Computed values

[PBE0-D3(BJ)//ωB97X-D3(BJ)] dissociative electron capture by gaseous MoCl3(NH2) to form the MoCl3⁻ anion and neutral NH2 (remark: not checked against measurements): thermodynamic threshold energy at 0 K = 0.64 eV
[r²SCAN-D4//ωB97X-D3(BJ)] the gas-phase dissociative ionization e⁻ + IrCp(thf) → Ir(thf) + Cp⁺ + 2 e⁻, thf: tetrahydrofuran (remark: not checked against measurements; includes a large, rough spin-orbit shift; a ground state's spin is unsure): thermodynamic threshold energy at 0 K = 11.72 eV
[ωB97M-V//ωB97X-D3(BJ)] gas-phase dissociative ionization e⁻ + SiH(OEt)3 → SiH(OEt)2⁺ + OEt + 2 e⁻ (remark: not checked against measurements; a structure keeps a stray imaginary mode): thermodynamic threshold energy at 0 K = 11.26 eV
[ωB97M-V//ωB97X-D3(BJ)] gas-phase electron–VBr3 collision process yielding the VBr2⁺ fragment ion, a neutral Br atom and 2 free electrons (remark: not checked against measurements): thermodynamic threshold energy at 0 K = 11.66 eV
[CCSD(T)//ωB97X-D3(BJ)] gas-phase dissociative electron attachment e⁻ + Al(vinyl)Cl → Al(vinyl) + Cl⁻ (remark: not checked against measurements): thermodynamic threshold energy at 0 K = -0.01 eV
[PBE0-D3(BJ)//ωB97X-D3(BJ)] gas-phase electron-impact dissociative ionization e + Ir(CO)(PH3) → Ir(CO)⁺ + PH3 + 2e (remark: not checked against measurements): thermodynamic threshold energy at 0 K = 10.43 eV
[r²SCAN-D4//ωB97X-D3(BJ)] gas-phase DEA reaction NCl2Br + e⁻ → NClBr + Cl⁻ (remark: not checked against measurements): thermodynamic threshold energy at 0 K = -2.21 eV
[ωB97M-V//ωB97X-D3(BJ)] gas-phase DEA reaction POCl3 + e⁻ → POCl2 + Cl⁻ (remark: not checked against measurements): thermodynamic threshold energy at 0 K = 0.12 eV
[B2GP-PLYP-D3(BJ)//ωB97X-D3(BJ)] gas-phase ion-pair formation e⁻ + SnMe2(vinyl) → SnMe2⁺ + C2H3⁻ + e⁻ (remark: not checked against measurements): thermodynamic threshold energy at 0 K = 9.06 eV
[r²SCAN-D4//ωB97X-D3(BJ)] gas-phase dissociative electron attachment e⁻ + In(C5Me5)Me → InMe + C5Me5⁻ (remark: not checked against measurements): thermodynamic threshold energy at 0 K = -0.16 eV
[CCSD(T)//ωB97X-D3(BJ)] gas-phase dissociative ionization e⁻ + GeCl2(NCMe) → GeCl(NCMe)⁺ + Cl + 2 e⁻, NCMe: acetonitrile (remark: not checked against measurements): thermodynamic threshold energy at 0 K = 10.06 eV
[B2GP-PLYP-D3(BJ)//ωB97X-D3(BJ)] formation of the BFI⁺/F⁻ ion pair in electron collisions with free BF2I molecules (remark: not checked against measurements): thermodynamic threshold energy at 0 K = 11.06 eV
[ωB97M-V//ωB97X-D3(BJ)] gas-phase electron–AlFI2 collision process yielding the AlFI⁺ fragment ion, a neutral I atom and 2 free electrons (remark: not checked against measurements): thermodynamic threshold energy at 0 K = 11.07 eV
[B2GP-PLYP-D3(BJ)//ωB97X-D3(BJ)] gas-phase DEA reaction TiH2Cl + e⁻ → TiHCl + H⁻ (remark: not checked against measurements): thermodynamic threshold energy at 0 K = 1.93 eV
[ωB97M-V//ωB97X-D3(BJ)] gas-phase electron–SnH2Br2 collision process yielding the SnHBr2⁺ fragment ion, a neutral H atom and 2 free electrons (remark: not checked against measurements): thermodynamic threshold energy at 0 K = 10.94 eV
[PBE0-D3(BJ)//ωB97X-D3(BJ)] formation of the MoO2⁺/Cl⁻ ion pair in electron collisions with free MoO2Cl molecules (remark: not checked against measurements): thermodynamic threshold energy at 0 K = 9.69 eV
[B2GP-PLYP-D3(BJ)//ωB97X-D3(BJ)] the gas-phase ion-pair formation e⁻ + SiF4(PMe3) → SiF3(PMe3)⁺ + F⁻ + e⁻ (remark: not checked against measurements): thermodynamic threshold energy at 0 K = 7.93 eV
[B2GP-PLYP-D3(BJ)//ωB97X-D3(BJ)] gas-phase dissociative electron attachment e⁻ + TaMe2 → TaMe + CH3⁻ (remark: not checked against measurements; spin-contaminated): thermodynamic threshold energy at 0 K = 3.07 eV
[ωB97M-V//ωB97X-D3(BJ)] gas-phase EI fragmentation pathway RuOF4 + e⁻ → RuOF3 + F⁺ + 2e⁻ (remark: not checked against measurements): thermodynamic threshold energy at 0 K = 20.19 eV
[r²SCAN-D4//ωB97X-D3(BJ)] gas-phase dissociative electron attachment e⁻ + InF3(PMe3) → InF2(PMe3)⁻ + F (remark: not checked against measurements): thermodynamic threshold energy at 0 K = 2.57 eV
[CCSD(T)//ωB97X-D3(BJ)] Cl-loss channel forming WBr3⁻ in DEA to gaseous WClBr3 (remark: not checked against measurements): thermodynamic threshold energy at 0 K = 1.70 eV
[ωB97M-V//ωB97X-D3(BJ)] gas-phase dissociative ionization e⁻ + CoCl2(tmeda) → CoCl2⁺ + tmeda + 2 e⁻, tmeda: tetramethylethylenediamine (remark: not checked against measurements): thermodynamic threshold energy at 0 K = 13.09 eV
[r²SCAN-D4//ωB97X-D3(BJ)] the gas-phase dissociative ionization e⁻ + (SiMe2OMe)2O → CH3Si(O)(CH3)OSi(CH3)2OCH3⁺ (rearranged) + CH3 + 2 e⁻, parent molecule: 1,3-dimethoxytetramethyldisiloxane (remark: not checked against measurements): thermodynamic threshold energy at 0 K = 8.62 eV
[r²SCAN-D4//ωB97X-D3(BJ)] gas-phase dissociative ionization e⁻ + Si(OMe)3(O2CH) → Si(OMe)3⁺ + O2CH + 2 e⁻ (remark: not checked against measurements): thermodynamic threshold energy at 0 K = 11.26 eV
[B2GP-PLYP-D3(BJ)//ωB97X-D3(BJ)] gas-phase electron-impact dissociative ionization e + Co(CO)(NO)(N2) → Co(CO)(NO)⁺ + N2 + 2e (remark: not checked against measurements): thermodynamic threshold energy at 0 K = 7.83 eV
[r²SCAN-D4//ωB97X-D3(BJ)] gas-phase electron-impact dissociative ionization e + B(GeH3)Cl2 → BCl2⁺ + GeH3 + 2e (remark: not checked against measurements): thermodynamic threshold energy at 0 K = 10.69 eV
[CCSD(T)//ωB97X-D3(BJ)] gas-phase dissociative ionization e⁻ + Mg(OH)(OiPr) → Mg(OiPr) + OH⁺ + 2 e⁻ (remark: not checked against measurements): thermodynamic threshold energy at 0 K = 17.63 eV
[r²SCAN-D4//ωB97X-D3(BJ)] gas-phase ion-pair formation e⁻ + Ni(MeCp)(allyl) → Ni(allyl)⁺ + MeCp⁻ + e⁻ (remark: not checked against measurements): thermodynamic threshold energy at 0 K = 9.26 eV
[ωB97M-V//ωB97X-D3(BJ)] gas-phase dissociative electron attachment e⁻ + Co(acac)3 → Co(acac)2 + acac⁻, acac: acetylacetonato (remark: not checked against measurements): thermodynamic threshold energy at 0 K = -0.90 eV
[B2GP-PLYP-D3(BJ)//ωB97X-D3(BJ)] gas-phase dissociative electron attachment e⁻ + nPrCOOH → CH3CH2CH2CO + OH⁻, parent molecule: butyric acid (remark: not checked against measurements): thermodynamic threshold energy at 0 K = 2.81 eV
[ωB97M-V//ωB97X-D3(BJ)] gas-phase DEA reaction WOCl2 + e⁻ → WCl2 + O⁻ (remark: not checked against measurements; a ground state's spin is unsure): thermodynamic threshold energy at 0 K = 6.11 eV
[ωB97M-V//ωB97X-D3(BJ)] I-loss channel forming CF2I⁻ in DEA to gaseous CF2I2 (remark: not checked against measurements): thermodynamic threshold energy at 0 K = -0.58 eV